DFT results

Hartree-Fock predicts that Al₃InAsSb₃ [Amm2, #38] has a theoretical minimum direct band gap of 6.330 eV.
LDA predicts that Ag₃Cs₂I₂Br₃ [C2/m, #12] has a theoretical minimum direct band gap of 1.950 eV.
PBEsol predicts that Al₃As₂Sb [P31m, #157] (on the lattice of Ga3As2Sb) has a theoretical minimum direct band gap of 0.854 eV.
HSE06 gives Sn₂MgCaP₄ [I4̄, #82] a theoretical minimum direct band gap of 1.996 eV and a hole effective mass mh* harmonically averaged over directions of 0.423 m₀.
r²SCANh predicts that Ti₂LaKO₆ [Amm2, #38] has a theoretical minimum direct band gap of 3.348 eV.
M06-HF predicts that Sn₂MgSe₃ [Immm, #71] has a theoretical minimum direct band gap of 4.566 eV.
HSE06 gives CsGeSbBr₆ [P312, #149] a theoretical minimum direct band gap of 3.523 eV, a G_Hill of 3.75 GPa, an aggregate Young's modulus Y (VRH) of 10.07 GPa, a c11 of 19.59 GPa, a c12 of 11.83 GPa and a c13 of 7.40 GPa.
WC predicts that ordered Ge₀.₇₅Si₀.₂₅C [P6̄m2, #187] (+2% uniaxial strain along [11-20]) has a theoretical minimum direct band gap of 1.424 eV.